Relaxed structures from a DFT study of an O vacancy near the interface of orthorhombic HfO2(100) on amorphous SiO2

They can include metastable forms and reference structures, such as a clean host or a free molecule. Learned potentials proposed many of the starting structures, and made any amorphous part.

A periodic cell (Hf50O173Si37, charge -1, net moment 1 μB), relaxed in HSE06:
260
Lattice="11.2608 0 0 0.0512 11.2991 0 0 0 25.829" pbc="T T T"
O 9.662 7.981 0.017
O 11.168 10.218 0.028
O 6.705 1.09 0.161
O 2.894 6.008 0.161
O 4.952 7.633 0.233
O 9.272 1.916 0.29
O 0.358 6.774 0.328
O 7.248 8.867 0.277
O 4.874 4.143 0.406
O 2.445 10.926 0.391
Hf 2.379 1.843 0.948
Hf 9.09 4.124 0.962
Hf 1.113 4.977 0.986
Hf 3.559 9.315 1.137
Hf 11.269 8.583 1.203
Hf 4.634 5.856 1.314
Hf 6.795 10.703 1.297
Hf 10.412 0.61 1.432
Hf 5.878 2.802 1.372
Hf 8.205 7.401 1.407
O 4.187 1.633 1.829
O 8.754 10.717 1.763
O 10.879 3.707 1.854
O 6.578 6.212 1.869
O 1.868 8.403 1.888
O 0.922 1.102 2.424
O 7.667 3.335 2.413
O 2.023 3.387 2.424
O 5.313 10.056 2.42
O 3.174 5.555 2.639
O 8.871 5.596 2.578
O 9.899 7.911 2.56
O 6.435 1.045 2.73
O 4.166 7.861 2.658
O 11.013 10.204 2.666
O 0.715 6.117 2.941
O 5.298 4.12 2.968
O 7.487 8.649 2.994
O 3.024 10.618 2.987
O 9.761 1.631 3.1
Hf 0.292 2.82 3.607
Hf 7.046 5.121 3.633
Hf 2.418 7.291 3.613
Hf 4.487 0.596 3.652
Hf 9.265 9.664 3.711
Hf 7.91 1.798 4.007
Hf 3.454 4.035 3.999
Hf 10.276 6.269 4.022
Hf 5.631 8.589 3.964
Hf 1.303 10.886 3.978
O 10.334 4.215 4.528
O 5.828 6.525 4.485
O 1.25 8.739 4.494
O 8.074 11.044 4.524
O 0.425 1.293 5.048
O 7.258 3.555 5.02
O 9.531 8.067 5.049
O 5.016 10.342 5.037
O 2.738 5.799 5.109
O 1.743 3.491 5.192
O 8.447 5.794 5.204
O 3.927 8.052 5.239
O 10.671 10.33 5.243
O 6.194 1.264 5.324
O 4.665 4.293 5.703
O 0.179 6.501 5.728
O 6.915 8.792 5.686
O 9.101 2.015 5.759
O 2.377 10.959 5.789
Hf 2.298 1.72 6.189
Hf 4.556 6.33 6.25
Hf 0.089 8.595 6.232
Hf 9.063 4.048 6.27
Hf 6.826 10.837 6.268
Hf 10.319 0.625 6.592
Hf 5.784 2.845 6.589
Hf 1.371 5.089 6.638
Hf 8.087 7.391 6.576
Hf 3.642 9.619 6.614
O 4.096 1.685 7.143
O 6.396 6.212 7.108
O 1.915 8.48 7.131
O 10.897 3.946 7.151
O 8.636 10.78 7.17
O 0.826 1.129 7.589
O 9.866 7.922 7.625
O 7.581 3.42 7.677
O 3.149 5.637 7.674
O 5.402 10.187 7.656
O 8.743 5.652 7.812
O 4.265 7.935 7.847
O 11.001 10.162 7.791
O 1.977 3.391 7.92
O 6.483 1.146 7.953
O 0.769 6.216 8.336
O 7.506 8.516 8.33
O 9.731 1.745 8.413
O 5.221 3.919 8.396
O 3.076 10.75 8.386
Hf 2.491 7.386 8.849
Hf 9.197 9.689 8.846
Hf 4.717 0.622 8.929
Hf 0.191 2.861 8.907
Hf 6.91 5.176 8.862
Hf 1.216 10.784 9.117
Hf 10.171 6.386 9.151
Hf 7.887 1.91 9.304
Hf 3.409 4.016 9.313
Hf 5.684 8.662 9.272
O 1.213 8.726 9.642
O 5.675 6.561 9.672
O 10.283 4.323 9.809
O 8.245 11.211 9.945
O 3.513 1.941 9.96
O 0.622 1.212 10.093
O 2.724 5.804 10.237
O 9.566 8.127 10.213
O 5.144 10.425 10.238
O 10.668 10.333 10.323
O 7.272 3.692 10.374
O 8.379 5.942 10.363
O 3.875 8.159 10.518
O 6.158 1.445 10.598
O 1.599 3.519 10.606
O 6.976 8.914 10.948
O 4.636 4.28 11.033
O 11.268 6.538 10.992
O 9.101 2.197 11.129
O 2.258 10.812 11.1
Hf 4.451 6.369 11.409
Hf 0.128 8.63 11.403
Hf 2.164 1.547 11.478
Hf 9.011 4.251 11.451
Hf 9.944 0.41 11.633
Hf 6.715 10.924 11.636
Hf 1.233 5.246 11.818
Hf 8.21 7.524 11.805
Hf 5.895 3.034 12.068
O 6.369 6.327 12.134
O 1.815 8.214 12.281
Hf 3.344 9.464 12.261
O 10.814 3.977 12.489
O 0.281 1.475 12.591
O 8.442 11.047 12.563
O 3.006 5.787 12.8
O 3.466 1.012 12.929
O 8.768 5.779 12.948
O 9.87 8.156 12.857
O 10.961 10.288 12.893
O 5.163 10.355 13.045
O 6.083 1.259 13.099
O 4.612 7.704 13.139
O 1.894 3.271 13.238
O 7.457 3.784 13.192
Si 0.283 2.865 13.385
Si 6.093 7.194 13.542
O 7.283 8.231 13.522
O 4.541 3.41 13.56
Si 4.78 0.511 13.74
O 0.803 5.83 13.746
Si 10.315 9.261 13.978
Si 7.806 5.132 14.102
O 2.732 9.844 14.146
Si 3.165 3.503 14.347
Si 2.279 6.108 14.283
O 6.473 5.977 14.589
O 11.002 2.684 14.848
O 0.321 8.717 14.806
O 2.892 4.876 15.143
Si 1.898 8.91 15.139
O 9.191 9.6 15.095
O 2.542 7.42 15.162
O 4.756 0.676 15.371
O 2.849 2.347 15.445
O 8.692 4.979 15.445
O 0.388 0.306 15.961
Si 11.034 1.773 16.175
Si 4.093 1.828 16.328
O 9.488 7.353 16.417
O 5.037 3.155 16.497
O 9.484 1.57 16.586
Si 9.201 8.943 16.587
Si 9.386 5.768 16.685
O 1.824 9.518 16.664
O 10.782 5.022 17.033
Si 0.592 10.458 17.118
O 0.553 2.639 17.294
O 7.471 3.087 17.273
O 7.78 9.157 17.394
O 10.443 9.662 17.363
Si 6.012 3.594 17.705
O 3.672 1.401 17.841
Si 8.663 2.181 17.828
Si 11.049 3.819 18.096
O 6.067 5.167 18.11
O 8.6 5.568 18.067
O 0.922 11.283 18.476
O 8.022 0.975 18.672
O 9.696 3.108 18.672
Si 7.068 8.915 18.858
O 5.542 2.769 19.008
Si 7.311 5.812 18.966
O 5.456 9.059 19.156
Si 4.242 1.864 19.305
O 0.665 4.325 19.325
O 7.298 7.382 19.252
O 1.277 6.89 19.67
O 7.787 9.941 19.879
Si 0.344 10.93 19.942
Si 8.428 0.092 19.956
O 10.055 11.253 20.016
O 4.706 0.556 20.103
O 0.553 9.353 20.058
O 3.29 2.673 20.353
O 7.447 5.075 20.388
Si 1.166 5.429 20.359
O 3.086 8.709 20.391
Si 1.551 8.219 20.557
Si 4.691 8.787 20.584
O 2.64 5.098 20.89
O 0.993 0.457 21.118
O 5.081 4.353 21.201
O 7.994 0.889 21.264
O 5.208 7.45 21.335
Si 3.567 3.905 21.409
Si 4.684 0.199 21.685
Si 6.582 4.632 21.675
O 0.2 5.513 21.656
O 5.065 9.931 21.671
O 1.068 7.931 22.075
O 7.242 3.277 22.229
O 3.261 0.455 22.336
Si 7.241 1.685 22.413
Si 1.691 0.672 22.546
O 5.743 1.096 22.506
O 6.506 5.786 22.809
Si 0.467 6.614 22.826
Si 5.472 7.037 22.885
O 3.358 3.668 22.999
O 1.386 2.145 23.136
O 4.095 6.697 23.63
O 1.247 10.887 23.648
O 10.368 6.755 23.673
O 6.172 8.235 23.743
O 8.07 1.419 23.775
O 1.637 6.225 23.843
Si 2.506 2.854 24.121
Si 2.842 6.965 24.662
O 3.307 1.74 24.944
O 2.67 8.488 25.154
Si 1.15 11.063 25.237
Si 7.896 1.934 25.271
Si 10.163 6.434 25.268
Si 5.868 8.683 25.254
O 1.871 3.578 25.48
O 10.652 4.793 25.522
O 7.416 3.432 25.621
O 5.197 10.105 25.644
O 0.579 1.229 25.741
O 8.617 5.895 25.812

A periodic cell (Hf50O173Si37, charge -2), relaxed in HSE06:
260
Lattice="11.2608 0 0 0.0512 11.2991 0 0 0 25.829" pbc="T T T"
O 9.656 7.978 0.016
O 11.164 10.209 0.009
O 6.694 1.088 0.158
O 2.892 6.001 0.162
O 4.949 7.62 0.226
O 9.265 1.919 0.279
O 0.353 6.772 0.322
O 7.242 8.868 0.284
O 4.863 4.132 0.411
O 2.439 10.924 0.385
Hf 2.365 1.85 0.952
Hf 9.081 4.123 0.968
Hf 1.104 4.971 0.993
Hf 11.267 8.583 1.202
Hf 3.555 9.318 1.154
Hf 4.632 5.848 1.323
Hf 6.787 10.712 1.316
Hf 10.397 0.608 1.423
Hf 5.873 2.797 1.387
Hf 8.2 7.399 1.415
O 8.746 10.716 1.757
O 4.167 1.64 1.852
O 10.871 3.706 1.851
O 6.576 6.203 1.864
O 1.867 8.377 1.87
O 0.902 1.102 2.39
O 7.665 3.332 2.4
O 2.021 3.402 2.394
O 5.309 10.053 2.428
O 8.864 5.595 2.581
O 9.901 7.903 2.558
O 11.011 10.203 2.647
O 6.418 1.054 2.732
O 3.184 5.555 2.654
O 4.169 7.859 2.657
O 0.714 6.103 2.935
O 5.296 4.113 2.971
O 7.487 8.647 2.994
O 3.013 10.563 2.956
O 9.754 1.622 3.088
Hf 0.312 2.806 3.603
Hf 7.041 5.118 3.644
Hf 2.419 7.287 3.61
Hf 4.404 0.594 3.67
Hf 9.278 9.658 3.712
Hf 7.908 1.783 4.01
Hf 3.468 4.042 4.04
Hf 10.279 6.25 4.026
Hf 5.631 8.599 3.967
Hf 1.311 10.908 3.968
O 10.332 4.204 4.521
O 5.839 6.545 4.479
O 1.237 8.718 4.481
O 8.077 11.023 4.516
O 7.258 3.543 4.996
O 9.529 8.06 5.048
O 5.008 10.351 5.048
O 0.386 1.293 5.057
O 2.73 5.803 5.118
O 1.737 3.496 5.172
O 8.442 5.786 5.209
O 3.924 8.063 5.235
O 10.675 10.325 5.238
O 6.253 1.24 5.351
O 4.705 4.376 5.696
O 0.17 6.494 5.733
O 6.911 8.787 5.692
O 9.102 2.004 5.76
O 2.365 10.913 5.79
Hf 2.345 1.679 6.035
Hf 0.098 8.592 6.22
Hf 9.043 4.026 6.266
Hf 4.558 6.359 6.257
Hf 6.84 10.825 6.281
Hf 5.669 2.796 6.538
Hf 10.344 0.631 6.596
Hf 1.366 5.085 6.649
Hf 8.092 7.389 6.576
Hf 3.648 9.617 6.626
O 6.396 6.24 7.118
O 1.92 8.461 7.125
O 4.061 1.65 7.206
O 10.883 3.948 7.151
O 8.647 10.782 7.176
O 0.853 1.143 7.594
O 9.867 7.926 7.625
O 7.565 3.413 7.67
O 3.15 5.656 7.674
O 5.411 10.181 7.673
O 8.738 5.651 7.813
O 11.014 10.163 7.784
O 4.268 7.941 7.859
O 6.471 1.134 7.973
O 1.958 3.45 7.96
O 0.765 6.225 8.339
O 7.512 8.525 8.337
O 9.73 1.744 8.414
O 5.203 3.921 8.385
O 3.085 10.711 8.412
Hf 6.899 5.16 8.837
Hf 2.487 7.389 8.847
Hf 9.207 9.692 8.84
Hf 4.711 0.615 8.946
Hf 0.199 2.858 8.895
Hf 10.166 6.386 9.145
Hf 1.218 10.808 9.101
Hf 7.877 1.915 9.28
Hf 3.406 4.018 9.313
Hf 5.69 8.661 9.277
O 1.216 8.735 9.64
O 5.677 6.558 9.678
O 10.291 4.327 9.813
O 3.515 1.943 9.985
O 8.251 11.211 9.953
O 0.615 1.218 10.108
O 2.724 5.805 10.242
O 9.569 8.129 10.214
O 10.673 10.338 10.314
O 5.139 10.412 10.267
O 7.266 3.692 10.373
O 8.379 5.942 10.362
O 3.876 8.155 10.528
O 6.16 1.442 10.61
O 1.6 3.518 10.634
O 4.641 4.282 11.044
O 11.273 6.545 10.991
O 6.982 8.913 10.96
O 9.098 2.203 11.128
O 2.259 10.82 11.105
Hf 9.013 4.25 11.438
Hf 4.458 6.366 11.409
Hf 0.136 8.638 11.391
Hf 2.16 1.553 11.486
Hf 9.941 0.418 11.618
Hf 6.724 10.925 11.639
Hf 1.232 5.248 11.813
Hf 8.217 7.521 11.8
Hf 5.898 3.033 12.062
O 6.377 6.325 12.139
Hf 3.354 9.471 12.241
O 1.817 8.227 12.288
O 10.808 3.985 12.497
O 0.27 1.479 12.603
O 8.45 11.056 12.571
O 3.005 5.789 12.8
O 3.464 1.017 12.943
O 8.774 5.777 12.949
O 9.876 8.157 12.855
O 10.964 10.294 12.884
O 6.085 1.262 13.109
O 4.619 7.699 13.146
O 5.166 10.357 13.054
O 7.456 3.782 13.196
O 1.889 3.273 13.252
Si 0.277 2.872 13.387
Si 6.101 7.194 13.542
O 7.292 8.227 13.529
O 4.542 3.412 13.568
Si 4.78 0.512 13.742
O 0.801 5.835 13.749
Si 10.318 9.268 13.966
Si 7.809 5.131 14.096
O 2.743 9.85 14.142
Si 3.164 3.509 14.348
Si 2.279 6.113 14.279
O 6.48 5.978 14.594
O 0.322 8.735 14.809
O 10.998 2.696 14.855
O 2.893 4.884 15.146
Si 1.904 8.918 15.126
O 9.195 9.605 15.091
O 2.539 7.425 15.162
O 4.758 0.68 15.378
O 8.695 4.978 15.444
O 2.85 2.359 15.456
O 0.39 0.312 15.958
Si 11.037 1.778 16.174
Si 4.097 1.835 16.326
O 9.492 7.354 16.418
O 5.043 3.16 16.502
O 9.489 1.57 16.594
Si 9.207 8.945 16.579
Si 9.389 5.768 16.679
O 1.831 9.524 16.658
O 10.785 5.025 17.035
Si 0.597 10.459 17.109
O 0.554 2.64 17.299
O 7.477 3.092 17.278
O 7.785 9.159 17.392
O 10.447 9.664 17.36
Si 6.018 3.598 17.707
O 3.677 1.409 17.842
Si 8.668 2.184 17.832
Si 11.053 3.822 18.097
O 6.072 5.171 18.114
O 8.605 5.57 18.065
O 0.924 11.284 18.47
O 8.024 0.98 18.678
O 9.7 3.112 18.677
Si 7.073 8.916 18.855
O 5.55 2.773 19.011
Si 7.318 5.814 18.966
O 5.46 9.053 19.155
Si 4.249 1.867 19.304
O 0.669 4.328 19.326
O 7.308 7.384 19.252
O 1.284 6.89 19.672
O 7.787 9.944 19.877
Si 0.35 10.93 19.936
Si 8.432 0.093 19.958
O 10.058 11.247 20.011
O 4.713 0.556 20.096
O 0.564 9.354 20.052
O 3.3 2.676 20.355
O 7.453 5.08 20.389
Si 1.17 5.43 20.363
O 3.092 8.705 20.397
Si 1.555 8.219 20.561
Si 4.699 8.784 20.588
O 2.644 5.097 20.891
O 0.995 0.461 21.112
O 5.086 4.36 21.2
O 8 0.887 21.268
O 5.217 7.45 21.34
Si 3.573 3.906 21.414
Si 4.687 0.2 21.68
Si 6.586 4.637 21.677
O 0.201 5.515 21.656
O 5.076 9.934 21.665
O 1.061 7.933 22.074
O 7.246 3.277 22.219
O 3.262 0.449 22.322
Si 7.242 1.686 22.414
Si 1.693 0.673 22.543
O 5.742 1.103 22.496
O 6.514 5.789 22.81
Si 0.467 6.614 22.832
Si 5.475 7.038 22.896
O 3.367 3.665 23
O 1.394 2.151 23.119
O 4.095 6.685 23.626
O 1.249 10.887 23.639
O 10.366 6.754 23.672
O 6.167 8.24 23.749
O 8.063 1.418 23.775
O 1.644 6.223 23.835
Si 2.506 2.853 24.123
Si 2.845 6.962 24.669
O 3.304 1.736 24.94
O 2.672 8.486 25.14
Si 1.146 11.061 25.233
Si 7.884 1.937 25.274
Si 10.158 6.431 25.273
Si 5.863 8.682 25.267
O 1.862 3.58 25.466
O 10.645 4.791 25.517
O 7.405 3.435 25.613
O 0.572 1.229 25.721
O 5.188 10.102 25.652
O 8.611 5.894 25.812

A periodic cell (Hf50O173Si37, charge -2), relaxed in HSE06:
260
Lattice="11.2608 0 0 0.0512 11.2991 0 0 0 25.829" pbc="T T T"
O 9.65 8.016 0.003
O 11.176 10.237 0.029
O 6.691 1.087 0.164
O 9.268 1.916 0.26
O 2.861 6.018 0.294
O 0.315 6.778 0.341
O 4.918 7.631 0.27
O 7.229 8.87 0.274
O 4.884 4.197 0.423
O 2.462 10.957 0.396
Hf 9.063 4.139 0.934
Hf 1.043 4.952 0.93
Hf 2.372 1.867 0.959
Hf 11.275 8.601 1.206
Hf 3.557 9.331 1.195
Hf 6.796 10.695 1.315
Hf 10.403 0.632 1.428
Hf 5.903 2.848 1.365
Hf 4.623 5.862 1.447
Hf 8.21 7.428 1.413
O 8.759 10.741 1.747
O 10.829 3.709 1.828
O 6.585 6.259 1.88
O 1.854 8.439 1.914
O 4.107 1.93 2.073
O 1.956 3.463 2.308
O 0.918 1.12 2.402
O 7.705 3.327 2.372
O 5.312 10.054 2.428
O 8.874 5.616 2.559
O 9.912 7.924 2.557
O 6.396 1.062 2.712
O 4.151 7.868 2.673
O 11.02 10.227 2.661
O 5.391 4.149 2.929
O 3.309 5.514 2.906
O 0.73 6.105 2.932
O 7.5 8.698 2.971
O 3.046 10.673 2.978
O 9.767 1.63 3.098
Hf 0.31 2.847 3.6
Hf 7.069 5.15 3.636
Hf 2.415 7.244 3.642
Hf 9.282 9.678 3.714
Hf 4.524 0.638 3.775
Hf 3.54 3.592 3.825
Hf 7.915 1.796 3.997
Hf 10.285 6.265 4.021
Hf 5.644 8.603 3.974
Hf 1.323 10.919 3.961
O 10.329 4.212 4.507
O 5.877 6.559 4.488
O 1.262 8.761 4.511
O 8.087 11.051 4.512
O 0.417 1.326 5.046
O 7.244 3.555 4.982
O 9.517 8.086 5.036
O 1.801 3.578 5.133
O 5.043 10.35 5.063
O 8.454 5.793 5.202
O 3.993 8.1 5.241
O 10.687 10.347 5.242
O 6.238 1.225 5.324
O 2.579 6.093 5.339
O 4.557 4.348 5.601
O 9.095 2.015 5.745
O 6.941 8.808 5.68
O 2.454 11.027 5.729
O 0.068 6.496 5.767
Hf 2.295 1.773 6.143
Hf 4.505 6.326 6.204
Hf 0.087 8.594 6.223
Hf 9.044 4.04 6.27
Hf 6.844 10.831 6.292
Hf 5.636 2.844 6.452
Hf 10.324 0.636 6.585
Hf 1.377 5.12 6.64
Hf 8.078 7.388 6.567
Hf 3.644 9.633 6.615
O 10.879 3.93 7.138
O 6.376 6.227 7.099
O 1.903 8.536 7.147
O 4.065 1.682 7.176
O 8.654 10.79 7.172
O 0.833 1.128 7.572
O 9.846 7.936 7.63
O 7.57 3.418 7.655
O 3.173 5.62 7.744
O 5.397 10.183 7.66
O 8.732 5.656 7.808
O 10.998 10.166 7.789
O 6.478 1.127 7.942
O 1.969 3.396 7.896
O 4.243 7.95 7.856
O 5.202 3.919 8.341
O 0.764 6.244 8.338
O 7.496 8.535 8.328
O 9.728 1.743 8.408
O 3.076 10.755 8.388
Hf 6.881 5.162 8.812
Hf 2.489 7.394 8.847
Hf 9.2 9.693 8.841
Hf 4.72 0.632 8.924
Hf 0.187 2.862 8.884
Hf 10.156 6.394 9.14
Hf 1.216 10.786 9.101
Hf 7.866 1.924 9.257
Hf 3.404 4.04 9.286
Hf 5.676 8.66 9.263
O 5.667 6.561 9.672
O 1.214 8.733 9.655
O 10.286 4.33 9.8
O 8.243 11.215 9.946
O 3.516 1.948 9.965
O 0.626 1.214 10.078
O 9.56 8.133 10.216
O 5.139 10.423 10.238
O 2.709 5.818 10.255
O 10.666 10.337 10.32
O 7.26 3.696 10.359
O 8.374 5.945 10.355
O 3.87 8.164 10.532
O 6.154 1.45 10.58
O 1.59 3.527 10.591
O 4.636 4.286 11.012
O 11.258 6.545 10.992
O 6.969 8.912 10.955
O 9.093 2.205 11.113
O 2.258 10.816 11.1
Hf 9.008 4.252 11.427
Hf 4.452 6.371 11.403
Hf 0.123 8.637 11.399
Hf 2.163 1.554 11.457
Hf 9.924 0.419 11.614
Hf 6.716 10.928 11.616
Hf 1.226 5.249 11.802
Hf 8.206 7.52 11.796
Hf 5.896 3.04 12.036
O 6.37 6.318 12.137
Hf 3.343 9.47 12.247
O 1.806 8.228 12.296
O 10.804 3.977 12.489
O 0.269 1.477 12.579
O 8.435 11.055 12.565
O 3.001 5.785 12.794
O 3.457 1.02 12.93
O 8.771 5.775 12.943
O 9.865 8.156 12.86
O 10.948 10.297 12.892
O 5.159 10.359 13.037
O 6.077 1.266 13.077
O 4.614 7.695 13.147
O 1.894 3.271 13.223
O 7.454 3.778 13.183
Si 0.282 2.865 13.372
O 4.544 3.418 13.546
Si 6.095 7.185 13.542
O 7.285 8.22 13.528
Si 4.778 0.518 13.72
O 0.796 5.829 13.741
Si 10.309 9.265 13.972
Si 7.808 5.124 14.089
O 2.74 9.847 14.15
Si 3.165 3.507 14.326
Si 2.273 6.106 14.271
O 6.479 5.968 14.592
O 0.317 8.733 14.81
O 11.041 2.681 14.853
O 2.887 4.874 15.134
Si 1.9 8.909 15.128
O 9.19 9.594 15.104
O 2.534 7.415 15.158
O 4.768 0.686 15.357
O 2.857 2.357 15.437
O 8.697 4.967 15.438
O 0.41 0.301 15.985
Si 11.062 1.772 16.178
Si 4.102 1.833 16.311
O 9.502 7.337 16.421
O 5.046 3.159 16.506
O 9.507 1.574 16.577
Si 9.213 8.927 16.588
Si 9.392 5.751 16.676
O 1.832 9.499 16.665
O 10.787 5.004 17.036
Si 0.606 10.437 17.126
O 0.569 2.63 17.315
O 7.485 3.073 17.273
O 7.793 9.13 17.406
O 10.45 9.648 17.371
Si 6.028 3.575 17.714
O 3.678 1.394 17.824
Si 8.68 2.167 17.821
Si 11.056 3.81 18.108
O 6.083 5.142 18.147
O 8.609 5.551 18.063
O 0.945 11.234 18.5
O 8.049 0.948 18.654
O 9.703 3.093 18.679
Si 7.087 8.889 18.871
O 5.567 2.723 19.004
Si 7.337 5.791 18.985
O 5.475 9.005 19.171
Si 4.255 1.831 19.29
O 0.655 4.327 19.345
O 7.333 7.361 19.28
O 1.293 6.877 19.703
O 7.794 9.932 19.884
Si 8.443 0.08 19.951
Si 0.358 10.903 19.966
O 10.069 11.233 20.024
O 4.697 0.509 20.078
O 0.553 9.328 20.129
O 3.318 2.645 20.349
O 7.486 5.067 20.413
Si 1.185 5.413 20.386
O 3.101 8.715 20.391
Si 1.578 8.202 20.593
Si 4.706 8.754 20.603
O 2.667 5.066 20.884
O 1.005 0.451 21.129
O 8.005 0.897 21.245
O 5.113 4.338 21.168
Si 3.604 3.88 21.398
O 5.166 7.413 21.381
Si 4.702 0.168 21.666
Si 6.599 4.624 21.687
O 0.248 5.49 21.703
O 5.114 9.908 21.665
O 1.156 7.891 22.121
O 7.256 3.269 22.242
O 3.284 0.397 22.333
Si 7.248 1.675 22.405
O 5.745 1.097 22.466
Si 1.72 0.648 22.553
O 6.493 5.765 22.828
Si 0.514 6.594 22.876
Si 5.443 7.003 22.937
O 3.424 3.644 22.989
O 1.461 2.126 23.139
O 4.085 6.641 23.706
O 10.389 6.787 23.666
O 1.264 10.879 23.659
O 8.056 1.381 23.769
O 6.131 8.218 23.772
O 1.646 6.188 23.931
Si 2.57 2.848 24.127
Si 2.848 6.946 24.761
O 3.386 1.773 24.993
O 2.649 8.479 25.189
Si 7.883 1.918 25.263
Si 10.138 6.467 25.26
Si 5.832 8.674 25.286
Si 1.161 11.076 25.25
O 1.876 3.582 25.435
O 10.619 4.803 25.468
O 7.407 3.427 25.577
O 0.593 1.252 25.725
O 5.175 10.107 25.66
O 8.6 5.925 25.796
